Compound  Space group  Functional  Cr³⁺ ⁴T2 band energy [eV]  Cr(III) ⁴T1(F) vertical excitation energy [eV]
Na3ScF6  P21/c, no. 14  NEVPT2  2.02  3.05